Simulation summary

- bare Si0.5Ge0.5(100), with buckled dimers (p(2×2)), N atom (bonded to 2 C and Hf; one of 2 alike) of intact adsorbed HfCp(NMe2)3, coverage 0.82 per nm²: r²SCAN on r²SCAN+rVV10 geometries (remark: one random arrangement of the alloy; partly dissociated, with a bond stretched by over 18%; at best metastable, as a reacted form is lower) Bader charge of N (ground state) -1.30 e, Bader charge of N (with the core hole, counting its charge) -1.21 e, adsorbate's gain of Bader electrons with the core hole (which overstates the charge transfer) 0.19, range of the initial-state N 1s shifts over the like atoms (highest less lowest) 0.06 eV
- bare TiN(100), N atom (in C2H6N; bonded to 2 C, and to Ti of the surface) of the adsorbed product of the step Zr(NMe2)4 → Zr(NMe2)3* + NMe2*, coverage 0.86 per nm²: r²SCAN on r²SCAN+rVV10 geometries (remark: the program warned about the relaxation's electronic state; the product may have lower forms) Bader charge of N (ground state) -1.24 e
- bare Cu2O(111), N atom (in C5H8N2; bonded to 3 C; one of 2 alike) of reacted 1,3-dimethylimidazol-2-ylidene (turned into C5H8N2O (with O from the slab, with no bond to the surface)), coverage 0.81 per nm²: r²SCAN on r²SCAN+rVV10 geometries (remark: another termination may be more stable; the surface is metastable, as it has a lower form; includes a rearrangement of the slab; other products may be lower; less sure, as electrons probably drifted into a level that the hole pulls down) Bader charge of N (with the core hole, counting its charge) -1.20 e, adsorbate's gain of Bader electrons with the core hole (which overstates the charge transfer) 0.25
- bare ($\bar{1}$11) surface of monoclinic ZrO$_{2}$, N atom (bonded to 2 C and Si, and to Zr of the surface; one of 2 alike) of intact adsorbed SiH(NMe2)3, adsorbate coverage of 0.75 per nm²: r²SCAN on r²SCAN+rVV10 geometries Bader charge of N (ground state) -1.40 e, Bader charge of N (with the core hole, counting its charge) -1.28 e, adsorbate's gain of Bader electrons with the core hole (which overstates the charge transfer) 0.23, range of the initial-state N 1s shifts over the like atoms (highest less lowest) 0.25 eV
- hydroxylated α-cristobalite SiO$_{2}$(101) (single silanols, 4.9 OH/nm²), N atom (in C2H7Cl2HfN2; bonded to H, N and Hf) of the adsorbed product of the step O-HfCl3* + Me2NNH2 → O-HfCl2(NHNMe2)* + HCl (earlier: HfCl4 binds at O-H and loses Cl as HCl), adsorbate coverage of 0.61 per nm²: r²SCAN on r²SCAN+rVV10 geometries (remark: the product may have lower forms) Bader charge of N (ground state) -0.91 e, Bader charge of N (with the core hole, counting its charge) -0.89 e, adsorbate's gain of Bader electrons with the core hole (which overstates the charge transfer) 0.13
- HfO$_{2}$($\bar{1}$11) (monoclinic, hydroxylated, 2.3 terminal OH + 2.3 bridging OH + 2.3 H$_{2}$O per nm²), N atom (in C6H18N3Sn; bonded to 2 C and Sn, and to Hf of the surface) of the adsorbed product of the step O-H* + Sn(NMe2)4 → O-Sn(NMe2)3* + HNMe2, adsorbate coverage of 0.76 per nm²: r²SCAN on r²SCAN+rVV10 geometries (remark: the product may have lower forms) Bader charge of N (ground state) -1.27 e, Bader charge of N (with the core hole, counting its charge) -1.20 e, adsorbate's gain of Bader electrons with the core hole (which overstates the charge transfer) 0.22
- c-BN, substitutional beryllium impurity at the boron site next to a hydrogen interstitial (Be$_{\mathrm{B}}$–H$_{\mathrm{i}}$), charge 0, atom: N with 3 B at 1.53 to 1.54 Å and 1 Be at 1.56 Å, 1.6 Å from the defect: r2SCAN Bader charge of N (ground state) -2.26 e, change in the Bader charge of N (from the perfect crystal) -0.07 e
- GaN, substitutional scandium impurity at the gallium site next to a lithium interstitial (Sc$_{\mathrm{Ga}}$–Li$_{\mathrm{i}}$), charge state +1: r2SCAN Bader charge of N (one atom 0.1 Å from the defect's centre) -1.72 e, Bader charge of Ga (mean over 3 atoms 2.0 Å from the defect's centre) 1.58 e, Bader charge of N (one atom 3.1 Å from the defect's centre) -1.62 e, Bader charge of N (mean over 2 atoms 3.2 Å from the defect's centre) -1.66 e, Bader charge of N (mean over 3 atoms 3.3 Å from the defect's centre) -1.66 e, Bader charge of Ga (mean over 3 atoms 3.8 Å from the defect's centre) 1.57 e